Compound; Symmetry; Functional; Remark; Result
CdSbAs; P3m1, trigonal; DFT-PBEsol; without LO-TO splitting; highest phonon wavenumber at q = 0 (without LO–TO splitting) 165 cm-1
Mn₅SbTe₂; I4/mmm, tetragonal; DFT (LDA); -; "N(E) within ~0.2 eV of EF 0.680 states/eV per atom; spin polarisation of the electronic states near the Fermi level -30.91 %; highest spin magnetic moment among all atomic sites 2.190 Bohr magnetons"